DFT results

bare Co(0001), ordered monolayer of the thiol C11H24S (R-SH → RS* + ½ H2, R = undecyl), 3.81 molecules per nm², 1 per cell by BEEF-vdW on rev-vdW-DF2 geometries (remark: not checked against measurements; uncertain by about 0.2 μB) -> change in the ferromagnetic slab's spin magnetic moment on monolayer formation -0.5 μB per molecule
bare Ni(111) surface, ordered monolayer of the thiol C4H10S (R-SH → RS* + ½ H2, R = butyl), 5.5 molecules per nm², 2 per cell by rev-vdW-DF2 (remark: not checked against measurements; uncertain by about 0.2 μB) -> change in the ferromagnetic slab's spin magnetic moment on monolayer formation -0.3 μB per molecule